{"compound": "C", "space_group": "Fd-3m", "system": "N on C's site next to O on C's site, charge +1, atom: O with 3 C at 1.51 to 1.52 Å, part of the defect", "method": "PBEsol ΔSCF on r2SCAN geometries", "remark": "such values missed their lab check", "ΔE_B(O 1s) relative to O_i (q = 0) [eV]": 3.08}
{"compound": "Rh(CH2CHCH) adsorbed on Rh(211)", "method": "rev-vdW-DF2", "shortest rhodium-rhodium bond from adsorbate to surface [angstrom]": 2.53, "d_min(C–Rh), adsorbate C to surface Rh [angstrom]": 2.06, "Rh–C bond distance in the adsorbate [angstrom]": 2.01, "C–H bond distance in the adsorbate [angstrom]": 1.10, "adsorbate C–C bond length [angstrom]": 1.44}
{"compound": "atomic Br adsorbed on Al/Sc-terminated Al3Sc(111) precovered with 13.8 Al per nm²", "system": "1.16 nm² cell", "method": "rev-vdW-DF2", "d_min(Br–Al), adsorbate Br to surface Al [angstrom]": 2.64}
{"compound": "ruthenium metal", "space_group": "P6_3/mmc, no. 194", "system": "beryllium on the ruthenium sublattice at the γ_us configuration for (0001) slip by 1/3[1-100]", "method": "r2SCAN", "remark": "not checked against measurements; the reference site may not be converged", "segregation energy at the site closest to the fault plane (negative = bound) [eV]": -0.458, "change in fault energy per 1% of sites, estimated for a dilute random solid solution [mJ/m²]": -20.1}
{"compound": "4H-silicon carbide", "space_group": "P6_3mc, no. 186", "system": "pair made of an oxygen interstitial and carbon-site fluorine, 4H polytype, charge 0, spin 1/2, on the quasi-cubic site of C, about Cs symmetry, nucleus: C with 4 Si at 1.87 to 1.89 Å, 4.54 Å from the atom with the most spin, mean of 2 alike", "method": "HSE06", "remark": "probably depends on the cell's size", "principal ¹³C hyperfine coupling constant of smallest magnitude [MHz]": 16.3, "A(¹³C) principal value (second largest in magnitude) [MHz]": 16.4, "principal ¹³C hyperfine coupling constant of largest magnitude [MHz]": 17.6, "core-polarization contribution to the ¹³C isotropic hyperfine coupling constant [MHz]": 0.01}
{"compound": "Nb4AlC3", "space_group": "P63/mmc", "system": "r2SCAN structure", "method": "HSE06 + Boltzmann transport with a constant mean free path", "remark": "not checked against measurements", "orbital magnetoresistance with the field perpendicular to the current (three-axis average, field × mean free path = 100 T nm) [%]": 1.5, "orbital magnetoresistance with the field perpendicular to the current (three-axis average, field × mean free path = 1000 T nm) [%]": 43, "ordinary (orbital) longitudinal magnetoresistance averaged over three axes at a field–mean-free-path product of 100 T nm [%]": 0.71, "ordinary (orbital) longitudinal magnetoresistance averaged over three axes at a field–mean-free-path product of 1000 T nm [%]": 9.1}
{"compound": "amorphous In-Ga-O with In:Ga = 1:2", "system": "O atom (neighbours Ga at 1.89 Å (which has 5 O), In at 2.07 Å (5 O), In at 2.19 Å (5 O); 2.36 Å from the defect) at an O vacancy (charge +1; the missing O was bonded to 1 In and 2 Ga; nearest metals Ga at 1.8 Å, Ga at 1.9 Å, In at 2.0 Å, Ga at 3.0 Å and Ga at 3.3 Å)", "method": "r2SCAN", "remark": "not checked against measurements; a learned potential made the glass; this form is never the stable one in HSE06", "¹⁷O isotropic hyperfine coupling constant [MHz]": -85.0, "¹⁷O hyperfine coupling A_xx (smallest-magnitude principal value) [MHz]": -73.0, "intermediate-magnitude principal value of the ¹⁷O hyperfine tensor [MHz]": -75.0, "largest-magnitude ¹⁷O A-tensor principal component [MHz]": -108}
{"compound": "gas-phase dissociative electron attachment e⁻ + BEt2 → BEt + C2H5⁻", "method": "PBE0-D3(BJ)//ωB97X-D3(BJ)", "remark": "not checked against measurements", "E_th (thermochemical, 0 K) [eV]": 3.70}